## trigonal SbAlNP (P3m1, No. 156)
r2SCAN meta-GGA results
remark: without LO-TO splitting
highest optical phonon frequency at Γ: 595 1/cm

## SnHfS2Se2, sheet, keeping the SnGeS2Se2 lattice
DFT (PBEsol) results
mean NN distance: 2.551 angstrom
vertical distance between the top and bottom atoms: 3.173 angstrom
average nearest-neighbor distance at the 6-coordinate Hf site: 2.590 angstrom

## GeSb2Se4, sheet
HSE06@PBE results
calculated E_g^dir: 0.769 eV

## Li2TaNbO6 (C2/m)
r²SCAN0 results
calculated band gap: 6.26 eV